First-principles data

uncovered (110) face of tungsten, surface W atom (bonded to 10 W, and to Ru of the adsorbate; level with the adsorbate-free surface's top heavy atom; one of 2 alike) beside intact adsorbed RuCp2, 0.88 nm⁻² coverage by r²SCAN+rVV10 (remark: partly dissociated, with a bond stretched by over 18%) → shortest W–W bond length 2.70 Å, longest W–W bond 3.29 Å, W–Ru(ads) bond length 2.49 Å